DFT results

SG4 predicts that the (010) facet of Ag2AsSe3 [No. 44] (t_film = 18.0 Å) (remark: doubtful: it includes the strain energy of another functional's geometry) has an E_surf of 0.18 J m-2.
DFT (PBEsol) predicts that the (11-20) surface of CsAgTeCl6 [P312] (6.9 Å film) has an E_surf of 0.13 J m-2.